Calculated properties

Compound & Symmetry & System & Method & Result \\
\hline
Al4As4InP & R3m & - & DFT-PBEsol & cell volume per atom 23.4 A^3/atom \\
Ge5Sn & Imm2 & under biaxial strain of +1.5% in the (010) plane & vdW-DF3-opt1 & computed band gap 0.00 eV \\